According to PBEsol, WAs2 [C2/m] has a volume of 16.7 Å3/atom. According to CHGNet 0.3.0 (machine-learned potential), Y3PdNiCuSi3 [P-6] (-1.2% biaxial strain in the (0001) plane) has a volume of 17.9 Å3/atom. According to EV93, Zn3InFeO6 [R3m] has an electronic DOS in a window of about ±0.4 eV centered on the Fermi energy of 0.278 states/eV per atom, an electron spin polarization in an energy window around EF of -57.64 % and a maximum spin magnetic moment on a single atom of 2.531 Bohr magnetons. According to HISS, TiMnCoSn [F-43m] has a volume of 13.3 Å3/atom. At the TPSS level, SnSO3 [P2_1/m] shows a conduction-band effective mass of 0.62 m0. According to TM, CsRbHgTe [P4/nmm] has an energy relative to the ordered F-43m structure of -11.73 meV atom⁻¹. According to r2SCAN+rVV10, Ba2ScO4 [I4/mmm] has an electronic DOS in a window of about ±0.2 eV centered on the Fermi energy of 1.150 states/eV per atom. According to r2SCAN, CsCl-type IrAl (+2% uniaxial strain along [110]) has a mass per unit volume of 13.43 g/cm³, an average nearest-neighbor distance ⟨dNN⟩ of 2.580 angstrom, a shortest center-to-vertex distance in the Ir coordination polyhedron of 2.580 angstrom, a distance from Ir to its farthest first-shell neighbor of 2.623 angstrom and an average transverse strain of -0.503 %. In the lab, unstrained IrAl (Pm-3m) shows a density of 13.709 g/cm³ (X-ray).